crystal  symmetry  method  lowest optical phonon at the zone centre (negative if imaginary) [cm⁻¹]
PtCo2Si3  P4/mmm, No. 123  PET-OMat-S (machine-learned potential)  -68.51